zirconium diselenide [Pca2₁] / GGA-PBEsol / lowest Γ-point phonon frequency excluding acoustic modes (imaginary reported as negative): 57.25 cm⁻¹
barium strontium silver antimonide (BaSrAgSb) [F4̄3m] / GGA-PBEsol / lowest Γ-point phonon frequency excluding acoustic modes (imaginary reported as negative): 58.63 cm⁻¹ / absorption edge at α = 10 μm⁻¹: 0.535 eV / R at 589 nm: 42.58 % / index of refraction at 589 nm: 4.048 / k at 589 nm: 1.648 / index of refraction at 193 nm: 0.894
C₆H₁₀N₂₂O₄ [P1̄], pressure: 1.5 GPa / HSE06+D3(BJ) / lowest Γ-point phonon frequency excluding acoustic modes (imaginary reported as negative): 39.35 cm⁻¹
sodium aluminum sulfide (NaAlS₂) [R3̄m] / PBEsol+U / lowest Γ-point phonon frequency excluding acoustic modes (imaginary reported as negative): -103.5 cm⁻¹